First-principles data

## Sc$_{2}$PtGa$_{8}$ (P4/mmm)
DFT (r2SCAN) results
orbital-resolved DOS at E$_{F}$ for Sc 3d (eV⁻¹ per Sc atom): 0.46
orbital-resolved DOS at E$_{F}$ for Pt 5d (eV⁻¹ per Pt atom): 0.16
orbital-resolved DOS at E$_{F}$ for Ga 4s (eV⁻¹ per Ga atom): 0.088
orbital-resolved DOS at E$_{F}$ for Ga 4p (eV⁻¹ per Ga atom): 0.20

## Sn$_{2}$GeTe$_{3}$ (Immm)
r2SCAN+rVV10 results
reflectance dip wavelength: 550 nm
R at the reflectance dip: 70 %

## Mn$_{2}$Pd$_{3}$Cu (Pmmm)
DFT (r2SCAN) results
computed bandgap energy: 0.00 eV

## C$_{13}$H$_{14}$ClN$_{5}$ (P$\bar{1}$)
r2SCAN+rVV10 shifted to the HSE06 gap results
photon energy at which the direct absorption coefficient reaches 1 μm⁻¹: 3.89 eV
computed absorption onset relative to the band gap: 0.62 eV
photon energy at which the direct absorption coefficient reaches 10 μm⁻¹: 3.96 eV
linear absorption coefficient (direct transitions, 589 nm): 0.00 per μm
photovoltaic efficiency limit of a 0.5 μm film from direct optical transitions: 1.1 %

## Tb2SnS5 (Pbam)
DFT (r2SCAN) results
mean Tb Bader volume: 15.8 Å^3
mean Sn Bader volume: 14.6 Å^3
mean S Bader volume: 24.3 Å^3

## Ba$_{4}$SnSb (I4$_{1}$/amd)
DFT (r2SCAN) results
orbital-resolved DOS at E$_{F}$ for Ba 5d (eV⁻¹ per Ba atom): 0.40
orbital-resolved DOS at E$_{F}$ for Sn 5s (eV⁻¹ per Sn atom): 0.031
orbital-resolved DOS at E$_{F}$ for Sn 5p (eV⁻¹ per Sn atom): 0.083
orbital-resolved DOS at E$_{F}$ for Sb 5s (eV⁻¹ per Sb atom): 0.025
orbital-resolved DOS at E$_{F}$ for Sb 5p (eV⁻¹ per Sb atom): 0.034

## LaCoNiGe$_{2}$ (I$\bar{4}$m2)
DFT (r2SCAN) results
magnitude of the Co quadrupole coupling constant: 29.1 MHz
position of the highest-frequency peak in the cobalt NQR spectrum: 6.23 MHz
EFG tensor eigenvalue V$_{zz}$ for Ni: -2.40 ×10²¹ V/m²
electric field gradient asymmetry η at the nickel nucleus: 0.00
magnitude of the Ni quadrupole coupling constant: 9.41 MHz
position of the highest-frequency peak in the nickel NQR spectrum: 4.70 MHz

## La$_{6}$P$_{3}$OS$_{2}$ (C2/m)
r2SCAN+rVV10 results
V/N: 25.0 Å3/atom